According to PET-OMAD-S (machine-learned potential), a neutral germanium-site vacancy (VGe) (site 1 of 3) in ordered Sn₀.₅Ge₁.₅C [P3m1] (24-atom cell, from the pure elements) has a defect formation energy of 0.71 eV. At the DFT (PBEsol) level, intermetallic W₆Mo [Fmmm] shows a calculated band gap of 0.00 eV. At the hybrid DFT (HSE06) level, the intermetallic PdAu₈(110) surface [I4/mmm] (12.2 Å film) (remark: doubtful: it includes the strain energy of another functional's geometry) shows a surface energy of 0.96 J/m2. At the DFT (PBEsol) level, a neutral antimony-site vacancy (VSb) (site 2 of 2) in Al₈PAs₅Sb₂ [Pm] (64-atom cell) shows a calculated gap between filled and empty levels of 0.108 eV. According to HISS, the ordered In₀.₂₅Ga₀.₇₅(100) surface [I4/mmm] (8.1 Å film) (remark: doubtful) has a density of states within about 0.2 eV of the Fermi level of 0.276 states/eV per atom. At the DFT (r2SCAN) level, the (001) surface of HfTi2VO8 [Immm] (9.9 Å film) shows a surface energy of 0.91 J/m2. At the vdW-DF2 level, the (110) face of WMn₂Si (tungsten manganese silicide) [Fm3̄m] (10.1 Å film) (remark: doubtful: it includes the strain energy of another functional's geometry) shows a surface energy of 2.00 J/m2. At the DFT (LDA) level, arsenic-site gallium (GaAs) in Ca₃AsP₂ [P6̄2m] (1 in 6) (remark: doubtful: the moment doesn't fit the electron count, so bands are partly filled on this k-mesh) shows a net spin moment of the cell of 1.731 μB and a largest spin moment on one atom of 0.215 μB. According to PET-OMat-S (machine-learned potential), the intermetallic VSn₂(0001) surface [P6₄22] (7.3 Å film) has a surface energy of 0.73 J/m2. According to DFT (LDA), the (010) surface of InAl2Sb3 [Cc] (20.0 Å film) has a calculated band gap of 0.68 eV. At the DFT (r2SCAN) level, Mo₂AsP₂ [Cm] shows a volume of 16.1 Å³/atom. At the optPBE-vdW level, Rb2Pt3S4 [Fmmm] shows a calculated band gap of 1.36 eV. At the DFT (PBEsol) level, neutral magnesium on the aluminum site (MgAl) (site 2 of 3) in intermetallic Mg₅Al₉ [R3̄m] (56-atom cell) shows a density of states within about 0.4 eV of the Fermi level of 0.418 states/eV per atom. At the hybrid DFT (HSE06) level, the (11-20) surface of NiAg2Al5 [R3m] (5.7 Å film) (remark: doubtful: the cells may differ in a second way, such as a distortion that only some of them made, so their differences needn't come from the stated change) shows a density of states within about 0.2 eV of the Fermi level of 0.314 states/eV per atom. At the mBEEF level, Ta₄NiPt₃Si₄ (tantalum nickel platinum silicide) [P4̄3m] shows an energy of formation of -0.38 eV/atom. According to DFT (r2SCAN), a neutral nitrogen-site vacancy (v_N) (site 5 of 5) in Zr₅V₂C₂N₅ [P1] (28-atom cell) (remark: doubtful: the cells may differ in a second way, such as a distortion that only some of them made, so their differences needn't come from the stated change) has a density of states within about 0.4 eV of the Fermi level of 0.367 states/eV per atom. At the DFT (r2SCAN) level, neutral antimony on the phosphorus site (SbP) (site 1 of 4) in Ga₆P₄AsSb [Pm] (24-atom cell, from the pure elements) shows a defect formation energy of 0.97 eV. According to PET-OMat-S (machine-learned potential), ZrCuGe (zirconium copper germanide) [Pnma] has a volume of 16.4 Å³/atom. According to PET-OMat-S (machine-learned potential), platinum-site silver (AgPt) in intermetallic La₄Pt [I4/m] (1 in 5) has a substitution energy of 1.63 eV. At the r2SCAN+D3(BJ) level, a neutral S-on-Se antisite (site 6 of 6) in W2Mo3S4Se6 [Cm] (30-atom cell) shows a mean outward shift of the defect site's first shell of neighbours of -0.007 Å and a largest shift of a host atom of 0.048 Å. According to hybrid DFT (HSE06), neutral iodine on the lead site (IPb) (site 2 of 3) in Pb₃TeO₄I₂ [C2] (30-atom cell, from the pure elements) (remark: doubtful: it includes the strain energy of another functional's geometry) has a defect formation energy of 3.92 eV. According to DFT (r2SCAN), SnGe2SiS8 [P2] has a mean electron mass of 0.90 m_e. At the optB88-vdW level, a film, in (112̄0) orientation, of intermetallic PtPdNi₂ (about 8 Å thick, with Zn for the outermost Pd) shows a density of states within about 0.2 eV of the Fermi level of 1.397 states/eV per atom, a spin polarisation near the Fermi level of -64.40 % and a largest spin moment on one atom of 0.792 μB. At the hybrid DFT (HSE06) level, the (100) face of Cs₃AgF₄ (cesium silver fluoride) [Immm] (8.1 Å film) shows an electron affinity of 0.88 eV. According to PBEsol+U, a neutral cobalt-site vacancy (VCo) (site 1 of 2) in MgCo₂BiO₆ (magnesium cobalt bismuth oxide) [R3] (40-atom cell) has a density of states within about 0.4 eV of the Fermi level of 0.165 states/eV per atom. According to DFT (PBEsol), Sc2ZrAl6 [P6/mmm] has a density of states within about 0.4 eV of the Fermi level of 0.377 states/eV per atom. According to DFT (PBEsol), a neutral Cr vacancy in Ca2CrTaO6 [C2/m] (40-atom cell) (remark: not the ground state) has a net spin moment of the cell of 6 μB and a largest spin moment on one atom of 1.798 μB. At the hybrid DFT (HSE06) level, the (001) face of UTcC₂ (uranium technetium carbide) [Pnma] (16.4 Å film) shows a work function of 4.82 eV. According to DFT (r2SCAN), Nb₂VC₂ (niobium vanadium carbide) [P4/mbm] has a volume of 11.1 Å³/atom. According to hybrid DFT (HSE06), a neutral Cr interstitial in CrSnO4 [I-4m2] (30-atom cell, from the pure elements) (remark: doubtful: it includes the strain energy of another functional's geometry) has a defect formation energy of -4.49 eV. According to HSEsol, the intermetallic LaGa₃(001) surface [C2/m] (13.9 Å film) has a calculated band gap of 0.00 eV. According to DFT (PBEsol), the (101) surface of Rh5AgIn4 [P4/mmm] (6.2 Å film) has a work function of 4.13 eV.